When Zr3GeP (Cmcm) is calculated with DFT (r2SCAN), the volume is 20.1 Å³ per atom. When tetragonal La2CoGaSn (P4/mmm) is calculated with DFT (r2SCAN), the interband ε2 (3 eV) is 14 and the interband ε2 (5 eV) is 8.3.